At the DFT-r2SCAN level, TiRhPt2 (space group P4/mmm) shows an imaginary dielectric function ε$_2$ (interband only) at 3 eV of 28 and an imaginary dielectric function ε$_2$ (interband only) at 5 eV of 6.4.